Formula	Case	Theory	Remark	Result
reaction Rh(acac)(cod)* → Rh(cyclo[CCH2CH2CHCHCH2CH2CH])(acac)* + H* on Rh(211) precovered with 11.2 B per nm²	1.78 nm² cell, acac: acetylacetonate, cod: 1,5-cyclooctadiene	optB88-vdW//rev-vdW-DF2	the same calculation in rev-vdW-DF2 missed its lab check on clean surfaces' barriers; the surface itself rearranges	activation barrier from the adsorbed reactant 0.75 eV
the reaction CH3OH* → CH2OH* + H* on Ir(111) precovered with 7.8 Cl per nm²	1.03 nm² cell	RPBE//rev-vdW-DF2	the layer rearranges into a higher form than its reference, and a lower one may exist; the barrier may be too high, as the path starts above the reactants' lowest state; the search may have missed a lower arrangement of the layer; the reactant is unbound in this method, so this means little	activation barrier from the adsorbed reactant 1.09 eV
the reaction HCOOH* → HCO* + OH* on Mo(321) precovered with 2.4 (Cp) per nm²	1.67 nm² cell	optB88-vdW//rev-vdW-DF2	the same calculation in rev-vdW-DF2 missed its lab check on clean surfaces' barriers; the layer has a lower arrangement that the search missed	activation barrier from the adsorbed reactant 0.09 eV
the reaction Rh(PF3)* → Rh* + PF3* on Al/Rh-terminated RhAl(110) precovered with 7.9 P per nm²	1.01 nm² cell	optB88-vdW//rev-vdW-DF2	the same calculation in rev-vdW-DF2 missed its lab check on clean surfaces' barriers; the surface itself rearranges; the layer rearranges into a lower form than its reference; the layer has a lower arrangement that the search missed; counts from the reactant's rearranged layer; the top may be too high, as its layer is in a higher form than the reactant's; the search may have missed a lower arrangement of the layer; the barrier may be too low, as DFT didn't follow the whole path	activation barrier from the adsorbed reactant 0.93 eV
breakup of surface-bound Ru(CO)4 into adsorbed Ru(CO)3 and CO fragments on the (0001) face of ruthenium already carrying 7.9 NH per square nanometer	1.02 nm² surface supercell	optB88-vdW//rev-vdW-DF2	the same calculation in rev-vdW-DF2 missed its lab check on clean surfaces' barriers; a ligand is bound by another atom than usual; the layer rearranges into a higher form than its reference, and a lower one may exist; the top lies below the separated reactants or products	activation barrier from the adsorbed reactant -0.07 eV
H-transfer step from adsorbed CHCHCHCHCHCH to the Pt(111) surface, CHCHCHCHCHCH* → CHCHCHCHCHC* + H*	-	r²SCAN+rVV10//rev-vdW-DF2	the same calculation in rev-vdW-DF2 missed its lab check	activation barrier from the adsorbed reactant 0.65 eV
reaction Ti(cyclo[CCHCHCHCH])(Cp)* → Ti(Cp)* + cyclo[CCHCHCHCH]* on Si/Ti-terminated Ti5Si3(0001)	-	r²SCAN+rVV10//rev-vdW-DF2	the same calculation in rev-vdW-DF2 missed its lab check; run without spin, with rev-vdW-DF2's change with spin added; the program warned about an electronic state; an adsorbate's ring lies on the surface, and has nearly left its metal; the path may rise further; only an estimate, as no saddle converged	activation barrier from the adsorbed reactant 0.66 eV
*SiHF3 → *SiHF2 + *F on the Co/Si-terminated CoSi2(110) facet	-	r²SCAN+rVV10//rev-vdW-DF2	the same calculation in rev-vdW-DF2 missed its lab check; it probably has a faster way to split	activation barrier from the adsorbed reactant 0.90 eV; energy of the transition state relative to the gas-phase reactant 0.61 eV